Calculated properties

Task: estimate the r²SCAN result for Cd6Se5Te [Cm] (+0.75% biaxial strain in the (010) plane).
Answer: volume 30.1 Å³ per atom

Q: What does r²SCAN give for Sc4Al3N7 [R-3m] (+2% biaxial strain in the (0001) plane)?
A: The volume is 10.4 Å³ per atom.

Q: What does PBEsol give for Hf2TiN2O [I4/mmm]?
A: The volume is 10.8 Å³ per atom.

Q: What does PET-OMAD-S (machine-learned potential) give for orthorhombic ordered Sc<sub>0.5</sub>Ga<sub>0.5</sub>N [Pna2<sub>1</sub>]?
A: The volume is 12.6 Å³ per atom.

Task: estimate the PBE result for MgZn2-type CrBe<sub>2</sub> (-2.4% equibiaxial strain in (10-10)) (remark: doubtful).
Answer: volume 8.5 Å³ per atom

Q: What does LAK give for BaSrFeH6 [F-43m]?
A: The volume is 12.9 Å³ per atom.

Q: What does PBEsol give for cubic In<sub>3</sub>Na [Pm-3m]?
A: The volume is 24.7 Å³ per atom.

Q: What does LDA give for orthorhombic Zn<sub>3</sub>O<sub>2</sub>S [Imm2] (under 6 GPa pressure)?
A: The volume is 12.9 Å³ per atom.